Calculated properties

* cassiterite (SnO2), Zn_{Sn}-V_{O} associate, charge +1, spin 1/2, about Cs symmetry, nucleus: Zn with 4 O at 1.93 to 2.07 Å, part of the defect, 2.3 Å from the atom with the most spin: hybrid DFT (HSE06) (remark: the isotropic part lacks core polarization) zinc-67 hyperfine interaction along the principal axis of weakest coupling -4.11 MHz, intermediate-magnitude principal value of the ⁶⁷Zn hyperfine tensor -4.59 MHz, zinc-67 hyperfine interaction along the principal axis of strongest coupling -4.92 MHz